DFT results

Calculations on Cs<sub>3</sub>RbPb<sub>4</sub>I<sub>12</sub> (Pm) with DFT (r2SCAN) yield a m<sub>e</sub>* of 0.56 mₑ.